Simulation summary

r²SCAN+rVV10 gives the reaction Si-H* + MoO2Cl2 → Si-Cl* + MoHO2Cl on (110) face of silicon in which every outermost atom carries one hydrogen atom (1.25 nm² surface unit cell) an interatomic distance across the newly formed Si–Cl bond in the relaxed product of 2.09 Å.